r2SCAN on r2SCAN+rVV10 geometries run on bare monoclinic ZrO2(-111), surface Zr atom (bonded to 6 O, and to C of the adsorbate; 1.4 Å below the adsorbate-free surface's top heavy atom) beside intact adsorbed GaMe3, coverage 0.75 per nm² finished: Bader atomic charge q(Zr) in the electronic ground state = 2.64 e, final-state Bader charge of Zr, including the core-hole charge = 2.67 e